First-principles data

formula, symmetry, method, remark, Pugh's ratio B/G, longitudinal speed of sound [km s⁻¹], shear wave velocity [km s⁻¹], average sound speed v_avg [km s⁻¹], Debye characteristic temperature [K], minimum lattice contribution to the thermal conductivity [W/m-K]
Ni₅PdSbTe₂, I4mm, r²SCAN, "metallic, and in good metals electrons carry most of the heat", 3.21, 4.19, 1.96, 2.21, 260, 0.71
Ca(BC₄N₄)₂·3H₂O, P1̄, r²SCAN+rVV10, -, 1.20, 3.52, 2.21, 2.43, 304, 0.78
YPd₂Ge, Pnma, r²SCAN, "metallic, and in good metals electrons carry most of the heat", 2.78, 4.70, 2.31, 2.60, 294, 0.75
PrOs₂B₂, Fddd, r²SCAN, "metallic, and in good metals electrons carry most of the heat", 3.08, 4.96, 2.36, 2.66, 319, 0.88